## In₃Mg₁₀Zn₃ in P6̄2m
r²SCAN results
N_3d(E_F) of Zn in states/(eV·Zn atom): 0.005
N_5s(E_F) of In in states/(eV·In atom): 0.059
N_5p(E_F) of In in states/(eV·In atom): 0.52